Computed values

Task: estimate the GGA-PBEsol result for Ta2RuRhGaAl (Amm2, orthorhombic) (remark: doubtful: it relaxed to a cell whose proportions differ from the given one's by over 8%).
Answer: transverse speed of sound in a polycrystal 2.371 km/s and elastic Debye temperature 322.7 K

Q: What does PET-OMat-S (machine-learned potential) give for Zr4Pd2Bi3Sb3 (Fmm2, orthorhombic)?
A: The transverse speed of sound in a polycrystal is 1.736 km/s and the elastic Debye temperature is 202.4 K.

Q: What does PET-MAD-S 1.6 (machine-learned potential) give for In5GaP2Sb4 (Cm, monoclinic)?
A: The transverse speed of sound in a polycrystal is 2.111 km/s and the elastic Debye temperature is 224.2 K.

Q: What does GGA-PBEsol give for ordered Mg0.2Cd0.2Zn0.6Te (Imm2, orthorhombic)?
A: The transverse speed of sound in a polycrystal is 1.838 km/s and the elastic Debye temperature is 197.0 K.

Task: estimate the GGA-PBEsol result for FeCo2Ni2 (R-3m, rhombohedral).
Answer: transverse speed of sound in a polycrystal 3.444 km/s and elastic Debye temperature 521.8 K

Task: estimate the GGA-PBEsol result for B5P2AsSb2 (P1, triclinic).
Answer: transverse speed of sound in a polycrystal 4.856 km/s and elastic Debye temperature 656.6 K

Q: What does PET-MAD-S 1.6 (machine-learned potential) give for ordered Ta0.8Nb0.2W (Cmmm, orthorhombic)?
A: The transverse speed of sound in a polycrystal is 2.043 km/s and the elastic Debye temperature is 265.6 K.

Task: estimate the GGA-PBEsol result for La4PtCu3 (Pmm2, orthorhombic).
Answer: transverse speed of sound in a polycrystal 1.279 km/s and elastic Debye temperature 149.3 K

Q: What does r²SCAN give for ordered In0.5Ga0.25Al0.25P0.5As0.5 (C2, monoclinic)?
A: The transverse speed of sound in a polycrystal is 2.942 km/s and the elastic Debye temperature is 337.2 K.

Q: What does PET-OMat-S (machine-learned potential) give for Mo4CoGaSe7S (R3m, rhombohedral)?
A: The transverse speed of sound in a polycrystal is 2.389 km/s and the elastic Debye temperature is 293.5 K.

Task: estimate the PET-OMAD-S (machine-learned potential) result for Pb4SnSe3TeS (Pm, monoclinic).
Answer: transverse speed of sound in a polycrystal 1.484 km/s and elastic Debye temperature 161.3 K

Q: What does r²SCAN give for Sr2TaTiNi2As4 (C222, orthorhombic)?
A: The transverse speed of sound in a polycrystal is 2.075 km/s and the elastic Debye temperature is 253.0 K.

Q: What does PET-OMat-S (machine-learned potential) give for Ag2CdHg3Al2S8 (C2)?
A: The transverse speed of sound in a polycrystal is 1.540 km/s and the elastic Debye temperature is 178.3 K.

Q: What does r²SCAN give for Ta3Mo3CN5 (P2, monoclinic)?
A: The transverse speed of sound in a polycrystal is 4.379 km/s and the elastic Debye temperature is 660.1 K.

Q: What does HSEsol give for W3TaMo2Al2 (Pmm2, orthorhombic)?
A: The transverse speed of sound in a polycrystal is 3.322 km/s and the elastic Debye temperature is 444.1 K.

Q: What does PET-OMat-S (machine-learned potential) give for Fe6Mn2Co (R-3, rhombohedral)?
A: The transverse speed of sound in a polycrystal is 3.183 km/s and the elastic Debye temperature is 470.8 K.

Q: What does MACE-MPA-0 (machine-learned potential) give for WCu5PtNi (I4mm, tetragonal)?
A: The transverse speed of sound in a polycrystal is 2.196 km/s and the elastic Debye temperature is 313.7 K.

Task: estimate the GGA-PBEsol result for Pt5In3 (Pbam).
Answer: transverse speed of sound in a polycrystal 1.709 km/s and elastic Debye temperature 225.2 K

Task: estimate the GGA-PBEsol result for InAl2NP2 (I-4m2, tetragonal).
Answer: transverse speed of sound in a polycrystal 3.380 km/s and elastic Debye temperature 432.0 K

Q: What does PET-MAD-S 1.6 (machine-learned potential) give for Ba3OsRu2Rh3P6 (F222)?
A: The transverse speed of sound in a polycrystal is 2.532 km/s and the elastic Debye temperature is 308.8 K.

Task: estimate the GGA-PBEsol result for Sc2PN (P4/mmm).
Answer: transverse speed of sound in a polycrystal 5.032 km/s and elastic Debye temperature 674.1 K

Task: estimate the r²SCAN result for ZnHgGe2P3As (P1).
Answer: transverse speed of sound in a polycrystal 2.841 km/s and elastic Debye temperature 336.3 K

Q: What does r²SCAN give for ordered SrBa0.5Ca1.5NSb (Fmmm, orthorhombic)?
A: The transverse speed of sound in a polycrystal is 3.112 km/s and the elastic Debye temperature is 343.3 K.

Q: What does PET-OMat-S (machine-learned potential) give for ordered Ba0.5Ca0.5Cu4P2 (C2/m, monoclinic)?
A: The transverse speed of sound in a polycrystal is 2.196 km/s and the elastic Debye temperature is 287.2 K.